Calculated properties

Q: What does strained cells' stresses (r²SCAN) give for Ag3Ge2Si3P6 (space group No. 217) (temperature: 900, bands: hse06, carriers: holes, doping: 19)?
A: The longitudinal (P-wave) modulus fed into AMSET is 139 GPa.

Q: What does r2SCAN give for Li3CdGeP3 (space group No. 9)?
A: The computed lowest direct bandgap is 1.50 eV.

Task: estimate the r2SCAN result for Fe2CoNi3Pt3 (space group C2).
Answer: bulk modulus 216 GPa

Task: estimate the HSE06 result for ZnAu2SiTe4 (space group No. 82).
Answer: formation energy per atom -0.21 eV per atom

Task: estimate the linear response in r²SCAN result for antifluorite Rh2P.
Answer: electron-phonon mass enhancement parameter λ at the r2SCAN level 0.18

Q: What does Boltzmann equation in r²SCAN+rVV10 give for the thallium copper hafnium telluride TlCuHfTe3 (space group No. 11) (temperature: 300)?
A: The direction-averaged lattice contribution to the thermal conductivity at 300 K from Boltzmann transport theory at the r2SCAN level is 0.53 W m-1 K-1, the lattice contribution to the thermal conductivity along the least conducting axis at 300 K, calculated by solving the BTE with the r²SCAN functional is 0.24 W m-1 K-1, the κ_ph anisotropy ratio (max/min, 300 K, r2SCAN-BTE) is 3.52, the mean ratio of phonon line width to phonon frequency at 300 K (DFT-BTE, r2SCAN) is 4.40 % and the relative coherence contribution to the lattice thermal conductivity at 300 K (BTE, r2SCAN) is 20.12 %.

Q: What does r²SCAN+rVV10 give for NaBaTiNbO6 (space group R3m)?
A: The formation energy per atom is -3.11 eV per atom.

Q: What does r2SCAN give for Be2GeO4 (space group No. 36)?
A: The net magnetic moment μ is 0.00 μB per atom.

Task: estimate the r²SCAN+rVV10 result for MgSn3Sb3Te (space group No. 221).
Answer: formation energy per atom -0.08 eV per atom

Task: estimate the r²SCAN+rVV10 result for ordered Ga0.75Al0.25As (space group No. 121).
Answer: cell volume per atom 22.6 Å³/atom

Task: estimate the HSE06 result for the hafnium tin oxide Hf7Sn3O20 (space group No. 13).
Answer: computed bandgap 5.75 eV

Q: What does r²SCAN+U give for a (10-10) slab of sodium gallium molybdenum oxide NaGaMo3O8 (space group No. 186)?
A: The γ_surf is 1.24 J/m2.